DFT results

crystal & symmetry & case & theory & remark & result \\
\hline
Ta3MoVSe10 & R3m & neutral Mo-on-Se antisite (site 9 of 10), 45-atom cell & rVV10 & - & electronic density of states near the Fermi level (within about 0.4 eV) 0.484 states/eV per atom; spin polarization ratio near the Fermi energy -6.89 %; net μ_spin per cell 2.916 μB; largest local magnetic moment (spin contribution) 0.957 μB \\
Hf4Ti4C5 & R3m & molybdenum replacing titanium (Mo_Ti) (3-fold site), 6.25% Mo substitution & HISS & doubtful: the average over energy may be far from the value at the Fermi level itself, and can even change the other way & electronic density of states near the Fermi level (within about 0.4 eV) 0.272 states/eV per atom \\
Sr2Rh3PtGa4 & P-4m2 & neutral platinum-on-gallium antisite defect (Pt_Ga) (site 2 of 3), supercell of 30 atoms & r²SCAN & - & electronic density of states near the Fermi level (within about 0.4 eV) 0.406 states/eV per atom \\
Pd9ZnBi2 & P4/mmm & - & rMS-RPBEl & - & electronic density of states near the Fermi level (within about 0.4 eV) 0.495 states/eV per atom \\
MgZrAu6 & C2/m & neutral Au-on-Zr antisite, 32-atom cell & r²SCAN+SOC & - & electronic density of states near the Fermi level (within about 0.4 eV) 0.357 states/eV per atom \\
AlB2-type VB2 & P6/mmm & Al substituting for V, 1 in 8 & LDA & - & electronic density of states near the Fermi level (within about 0.4 eV) 0.400 states/eV per atom \\
Ba6AgN & R-3 & neutral vacancy on the barium sublattice (V_Ba), supercell of 32 atoms & GGA-PBEsol & - & electronic density of states near the Fermi level (within about 0.4 eV) 1.157 states/eV per atom \\
TaNbPd12Zn2 & I4/mmm & - & AM05 & - & electronic density of states near the Fermi level (within about 0.4 eV) 0.505 states/eV per atom \\